We ran r2SCAN meta-GGA on an In atom (bonded to 6 O; 3.93 Å from the defect) at an O vacancy holding two H (charge 0; as two H on metals; the missing O was bonded to 2 In and 2 Zn; nearest metals Zn at 2.1 Å, In at 2.3 Å, In at 2.5 Å, In at 3.0 Å and Zn at 3.3 Å) in a-In-Zn-O (cation ratio In:Zn = 2:1) (remark: such values missed their lab check, which had only other elements; a learned potential made the glass; includes a lasting rearrangement of the glass) and found that its ¹¹⁵In quadrupolar coupling constant C_Q is 136 MHz and its electric-field-gradient (EFG) asymmetry η is 0.84. When an In atom (bonded to 6 O at 2.06 to 2.30 Å) (the lower in coupling of 2 such) in a-In-Ga-O (cation ratio In:Ga = 2:1) (undefected host, quenched structure no. 7) is calculated with LAK on r2SCAN geometries (remark: such values missed their lab check, which had only other elements; a learned potential made the glass), the ¹¹⁵In quadrupolar coupling constant C_Q is -232 MHz. When an In atom (bonded to 6 O; 3.46 Å from the defect) at an O vacancy with two H 2.1 and 4.1 Å away (charge +2; as one H on metal and a hydroxyl; the missing O was bonded to 1 In and 2 Ga; the metals nearest to the vacant site are Ga at 2.4 Å, In at 2.5 Å, Ga at 2.6 Å, In at 3.2 Å and In at 3.3 Å) in amorphous indium gallium zinc oxide with an atomic ratio of In:Ga:Zn = 3:2:1 is calculated with HSE06 on r2SCAN geometries (remark: such values missed their lab check, which had only other elements; a learned potential made the glass), the ¹¹⁵In quadrupolar coupling constant C_Q is -330 MHz.